When FrMn₂P₆O₁₈ in C2/m is calculated with r²SCAN+U, the PDOS(EF) of manganese 3d orbitals per eV per atom of Mn is 0.78, the PDOS(EF) of phosphorus 3p orbitals per eV per atom of P is 0.009 and the PDOS(EF) of oxygen 2p orbitals per eV per atom of O is 0.049.

We ran r2SCAN meta-GGA on SrNiAs in P63/mmc and found that its magnetic moment per atom is 0.08 μ_B/atom.

When Cs2BiSb2 in Fmmm is calculated with r²SCAN+rVV10, the me* is 2.00 m₀.

We ran r²SCAN+rVV10 on C₂₀H₂₀N₆O₈Zn in P1̄ and found that its electron density-of-states effective mass is 8.4 m₀, its Nc at 300 K is 6.2e+20 per cm³, its energy separation to the next conduction band is 0.02 eV, its hole effective mass mp* is 6.2 m₀, its hole DOS mass mdh is 13 m₀ and its VB effective density of states at 300 K is 1.2e+21 per cm³.

When CsLiCeS₃ in P2₁/m is calculated with r²SCAN+rVV10, the VB1–VB2 splitting is 0.20 eV.

We ran r2SCAN meta-GGA on CoNi₅Pt₂ in I4/mmm and found that its reflectivity at 450 nm is 64 %, its reflectivity at 550 nm is 69 %, its reflectivity at 633 nm is 73 % and its reflectivity at 650 nm is 73 %.

We ran r2SCAN meta-GGA on TiNiH3 in Cmcm and found that its density of states at the Fermi level is 0.32 per eV per atom.

We ran r2SCAN meta-GGA on ScCoRuIn in F4̄3m and found that its AFM ordering temperature (TN) is 319 K, its mean-field transition temperature TMF is 430 K, its Curie-Weiss temperature θCW is -332 K, its magnon bandwidth is 301 meV and its maximum spin wave speed c_max is 150 km s⁻¹.